## near-interfacial Si-site C in the SiO<sub>2</sub>/4H-SiC(11-20) system, distance 0.9 Å from interface 1 into 4H-SiC
r2SCAN results
remark: one site in one model; shallow levels aren't counted
equilibrium defect charge at E<sub>F</sub> − E<sub>V</sub> = 0, referenced to the 4H-SiC valence band: 0.00 e
thermodynamically stable charge state with the Fermi level at the 4H-SiC CBM: -1 e